We ran DFT-HSE06 on Ga$_2$N$_5$Y$_3$ in C2/m, No. 12 and found that its calculated smallest direct gap is 2.877 eV.